formula; space group; case; observed; method; remark; result
amorphous InGaZnO4 (a-InGaZnO4); -; Zn atom (bonded to 5 O at 1.97 to 2.29 Å), defect-free, melt-quenched sample 3; -; r2SCAN with semicore states; "such values missed their lab check; a learned potential made the glass"; ⁶⁷Zn quadrupolar coupling constant C_Q -14.3 MHz
gas-phase dissociation ZrF4(NCMe)⁺ (rearranged) → ZrF3(NCMe)⁺ + F; -; NCMe: acetonitrile; -; ωB97M-V//ωB97X-D3(BJ); not checked against measurements; E_diss at 0 K 1.24 eV
diamond cubic silicon; Fd-3m; S substitutional, q = +2, no scattering by free electrons or holes; -; HSE06 (partly with r2SCAN force constants) + T-matrix and Boltzmann transport; "the same calculation in r2SCAN missed its lab check on dopants that give free carriers; from a small supercell, whose images affect the defect strongly"; "lattice contribution to the thermal conductivity at 300 K with 1 × 10¹⁷ defects per cm³ 174 W m-1 K-1; 300 K lattice thermal conductivity at a defect density of 1E18 cm-3 173 W m-1 K-1; κ_L at 300 K with 1 × 10¹⁹ defects/cm³ 167 W m-1 K-1; κ_L at 300 K with 1 × 10²⁰ defects/cm³ 133 W m-1 K-1; κ_lat(300 K) at a defect concentration of 1×10²¹ cm⁻³ 71.3 W m-1 K-1"
the transition state of the gas-phase protolysis SiCl4 + N2H4 → SiCl3NHNH2 + HCl; -; singlet path; -; ωB97X-D3(BJ); -; "length of the forming H–Cl bond 1.80 Å; Mayer bond order (MBO) of the H–Cl bond being formed 0.34"
Si0.5Ge0.5(100)-(2×1) with the dangling bond of each dimer atom saturated by one H; -; reaction Ge-H* + PH3 → Ge-PH2* + H2, in-plane cell area 1.22 nm²; -; optB88-vdW//r2SCAN+rVV10; "not checked against measurements; one random arrangement of the alloy"; "energy of the adsorbed products relative to the separated reactants -0.46 eV; reaction energy from the separated reactants to the separated products -0.41 eV; desorption energy E_des of the gas-phase product 0.05 eV"
bare Ir(111) slab; -; Ti atom (bonded to 4 F, and to Ir of the surface) of intact adsorbed TiF4, 0.98 nm⁻² coverage; -; r2SCAN ΔSCF on r2SCAN+rVV10 geometries; "its lab check passed, but had no case like this; its calibration, in a metal, may not carry over; less sure for a transition metal in a compound"; Fermi-referenced Ti 2p3/2 XPS binding energy calibrated to a single measured peak 456.10 eV
antipolar Pbca phase of ZrO2 with 6.25% of the cations replaced by Y, another 3.12% by Ce and 1.56% of the O atoms removed for charge compensation; -; zero stress, one Zr29Y2CeO63 special quasirandom structure (SQS); -; r2SCAN+rVV10; -; "average AIM (Bader) charge of Y 2.25 e; average AIM (Bader) charge of Zr 2.68 e; average AIM (Bader) charge of Ce 2.40 e; average AIM (Bader) charge of O -1.34 e"
h-BN; P63/mmc; Br on N's site; -; r2SCAN+rVV10; -; "nearest-neighbour Br–B distance, charge state -2 2.01 Å; off-centre displacement of the Br atom at charge -2 1.85 Å"
formation of CCCC* and C2* from open-chain C6* on RhAl(110) terminated with both Al and Rh atoms; -; chain-C6: a chain of bare carbon atoms; -; harmonic transition-state theory on optB88-vdW//rev-vdW-DF2; the same calculation in rev-vdW-DF2 missed its lab check on barriers; "log₁₀ of the forward rate constant k_f (s⁻¹) at 200 °C -7.2; log₁₀ of the forward rate constant k_f (s⁻¹) at 300 °C -3.8; log₁₀ of the forward rate constant k_f (s⁻¹) at 400 °C -1.4; log10(k_rev/s⁻¹) at 300 °C, per site at unit coverages 0.7"
CCN/Al3Sc(111) with mixed Al/Sc termination; -; -; -; rev-vdW-DF2; -; "net charge of the adsorbed species by Bader analysis -2.40 e; work function shift on adsorption at 1 adsorbate per 1.16 nm² 0.13 eV; ω_max of the adsorbate (harmonic) 1742 cm^-1"
monoclinic hafnium oxide; -; Si at the Hf position, charge +1, spin 1/2, about C1 symmetry, nucleus: Hf with 7 O at 2.02 to 2.39 Å, 2.07 Å from the atom with the most spin; -; DD-PBE0 on HSE06 geometries; -; spin-up minus spin-down electron count in the atom's Voronoi cell -0.014 electrons
titanium nitride; Fm-3m; bound F–vacancy pair, with the vacancy on the Ti site,; -; RPBE on rescaled r2SCAN geometries; not checked against measurements; "common logarithm of the vacancy content per matrix atom that puts half of the F in F–vacancy complexes at 100 °C -25.8; common logarithm of the vacancy content per matrix atom that puts half of the F in F–vacancy complexes at 400 °C -14.9; common logarithm of the vacancy content per matrix atom that puts half of the F in F–vacancy complexes at 800 °C -9.8"
dinickel silicide; Pnma; (101) surface plane, outer planes as cut: Ni/Si/Ni/Ni at depths of 0.0/0.3/0.5/0.6 Å, axes: 5.0 × 3.7 × 7.0 Å; Ni2Si (Pnma): work function = 4.94 eV; r2SCAN+rVV10//rev-vdW-DF2; not checked against measurements; work function Φ 4.96 eV
gas-phase dissociation GeCl3(dmae) → GeCl3 + dmae; -; dmae: 2-dimethylaminoethoxo; -; r2SCAN-D4//ωB97X-D3(BJ); not checked against measurements; energy required to break the bond at T = 0 K 3.32 eV
reaction Ru(CH3C(O)CHC(CH2)O)(acac)(CO)2* → Ru(acac)(CO)2* + CH3C(O)CHC(CH2)O* on Ru(0001) precovered with 15.7 Si per nm²; -; 1.59 nm² cell, acac: acetylacetonate; -; optB88-vdW//rev-vdW-DF2; "the same calculation in rev-vdW-DF2 missed its lab check on clean surfaces' barriers; an adsorbed state may be short-lived; the search may have missed a lower arrangement of the layer; the barrier may be far too high, as the top wasn't joined to the reactant; no saddle, as the path falls straight to the products; further bonds break past the saddle"; E_a along the proposed path (from the adsorbed reactant) 0.63 eV
a-Al2O3 functionalized with OH at 7.2 groups/nm²; -; "I atom (bonded to Hf; one of 3 alike) of intact adsorbed HfI4, 0.90 nm⁻² coverage"; -; HSE06 ΔSCF on r2SCAN+rVV10 geometries; "not checked against measurements; one small patch, and a learned potential made the glass; the surface is metastable, as it has a lower form; a bond of the surface opens"; I 3d5/2 BE shift (reference: I attached to Hf in HfI4 vapor) -3.01 eV
a-Si3N4 with 4.3 NH2/nm² and 4.3 NH/nm²; -; "MoCl5 adsorbed on a full inhibitor layer of 2,2,6,6-tetramethyl-3,5-heptanedione (enol) (bound by Hthd + NH2* → C11H19O2* + NH3; 1.7 per nm²), in-plane cell area 1.16 nm²"; -; transition-state theory on HSE06-D3(BJ)//r2SCAN+rVV10; "not checked against measurements; its electronic state is in doubt; one patch of a glass that a learned potential made; the slab has a lower form; with estimated vibrations"; "k_B T² d ln k_des/dT for molecular desorption at 400 °C 0.49 eV; 250 °C rate constant for desorption as the intact molecule, as log10(k/s⁻¹) 11.7; 400 °C rate constant for desorption as the intact molecule, as log10(k/s⁻¹) 12.7"
amorphous SiO2 with 4.1 OH per 100 Å² of surface; -; isopropanol adsorbed, 1.45 nm² supercell, gas pressure 10 Pa; -; transition-state theory on HSE06-D3(BJ)//r2SCAN+rVV10; "not checked against measurements; one patch of a glass that a learned potential made; the slab has a lower form"; log10 of the fractional coverage of physisorbed or chemisorbed intact molecules in equilibrium with the gas at 250 °C, not counting reactions -3.1
free pair of neutral vanadium and nickel atoms; -; lowest electronic state found, unrestricted calculation; -; scalar-relativistic r2SCAN; -; "expectation value of the S² operator with the atoms 0.5 Å apart 0.76; expectation value of the S² operator with the atoms 0.6 Å apart 3.77; expectation value of the S² operator with the atoms 0.7 Å apart 3.78; expectation value of the S² operator with the atoms 0.8 Å apart 3.78; expectation value of the S² operator with the atoms 0.9 Å apart 3.79; expectation value of the S² operator with the atoms 1 Å apart 3.80"
gas-phase dissociation SiCl3(OPh) → SiCl2(OPh) + Cl; -; -; -; PBE0-D3(BJ)//ωB97X-D3(BJ); not checked against measurements; energy required to break the bond at T = 0 K 4.69 eV
silylation channel of the gas-phase WBr5 + SiH4 reaction leading to W(SiH3)Br4 + HBr; -; -; -; PBE0-D3(BJ)//ωB97X-D3(BJ); "not checked against measurements; a structure keeps a stray imaginary mode; strong spin-orbit coupling is left out"; activation enthalpy at 298 K relative to the separated reactants on the doublet surface 81.3 kJ mol⁻¹
tetragonal-phase ZrO2 with space group P42/nmc; -; in-plane cell vectors of the polar phase's (011) plane scaled by +1% biaxial strain, own orientation of lowest energy; -; r2SCAN+rVV10; not checked against measurements; orientationally averaged ε_∞ 5.05
amorphous mixed oxide of indium, gallium and zinc in the atomic proportions 2:3:1; -; O atom (bonded to 2 Ga and 1 Zn at 1.78 to 2.00 Å), defect-free, melt-quenched sample 1; -; r2SCAN with semicore states; "such values missed their lab check; a learned potential made the glass"; ¹⁷O quadrupolar coupling constant C_Q -3.82 MHz
CH3CHC(O)CHCHCCH adsorbed on Mo(110); -; -; -; optB88-vdW//rev-vdW-DF2; the same calculation in rev-vdW-DF2 missed its lab check; formation energy relative to CH4(g), H2O(g) and H2(g) 4.32 eV
gaseous P(NH2)3; -; -; -; PBE0-D3(BJ); -; "permanent dipole moment 1.37 D; energy of the highest occupied molecular orbital -6.12 eV; calculated HOMO-LUMO energy gap 5.89 eV; zero-point energy (ZPE) 212.2 kJ mol⁻¹; S°_298 311 J/(mol K); harmonic wavenumber of the most intense infrared absorption 407 cm^-1"
rutile germanium dioxide; P4_2/mnm; F at the O position complexed with N at the O position, charge 0, atom: F with 3 Ge at 1.97 to 2.08 Å and 1 N at 2.49 Å, part of the defect; -; HSE06 ΔSCF on r2SCAN geometries; such values missed their lab check, which had only other elements; F 1s XPS chemical shift vs. F on the O site (q = +1) -0.76 eV
the gas-phase reaction SiMe3(NHSiMe3) + H2O → SiMe3(OH) + SiMe3(NH2); -; -; -; transition-state theory on ωB97M(2)//PBE0-D3(BJ); "not checked against measurements; the barrier from the reactants' complex may be much higher"; "log10 of the rate per molecule in s⁻¹ at a co-reactant partial pressure of 100 Pa and 200 °C -11.2; log10 of the rate per molecule in s⁻¹ at a co-reactant partial pressure of 100 Pa and 300 °C -9.0; log10 of the rate per molecule in s⁻¹ at a co-reactant partial pressure of 100 Pa and 400 °C -7.4"
the gas-phase reaction Ir(MeCp)(chd) + HF → IrF(chd) + MeCpH; -; chd: 1,3-cyclohexadiene; -; CCSD(T)//PBE0-D3(BJ); "not checked against measurements; the saddle lies below the separated products; the barrier from the reactants' complex may be much higher"; apparent enthalpy barrier of the single step at 298 K, relative to infinitely separated reactants 146.8 kJ mol⁻¹
N_O in amorphous In-Zn oxide (In:Zn = 1:3); -; charge +1, as N bonded to an O, with O bonded to Zn at 2.10 Å, In at 2.13 Å, In at 2.55 Å, and N bonded to Zn at 1.96 Å, Zn at 1.96 Å, Zn at 2.06 Å, In at 2.46 Å; -; r²SCAN; "a learned potential made the glass; the holes would rather be in the valence band"; "O-N bond length 1.587 Å; highest harmonic LVM wavenumber of the defect in a rigid host 664 cm^-1; net Bader charge of that oxygen atom -0.88 e; net Bader charge of that nitrogen atom -0.93 e"
reaction Al(CH3CH(CH2)CH3)2(Cp)* → Al(CH3CH(CH2)CH3)(Cp)* + CH3CH(CH2)CH3* on Al-terminated Al3Ti(110); -; -; -; rev-vdW-DF2; this method puts whole depositions too far uphill; ΔE of reaction with adsorbates at infinite separation -0.75 eV
gas-phase silylation Rh(acac)(cod) + SiH4 → Rh(SiH3)(cod) + Hacac; -; Hacac: acetylacetone (enol), acac: acetylacetonate, cod: 1,5-cyclooctadiene; -; PW6B95-D3(BJ)//ωB97X-D3(BJ); not checked against measurements; enthalpy of the singlet transition state for step 1 of 2 relative to the separated reactants at 298 K 30.4 kJ mol⁻¹
amorphous In-Ga-Zn oxide (In:Ga:Zn = 1:1:4); -; "O atom (bonded to 3 In and 1 Zn; 3.89 Å from the defect) at interstitial H (charge +1; as a hydroxyl; nearest metals Zn at 2.5 Å, Zn at 2.5 Å, In at 2.6 Å, Zn at 2.7 Å and In at 2.7 Å)"; -; r²SCAN; "such values missed their lab check; a learned potential made the glass; includes a lasting rearrangement of the glass"; "¹⁷O quadrupolar coupling constant C_Q -2.37 MHz; asymmetry η_Q of the quadrupole coupling tensor 0.46"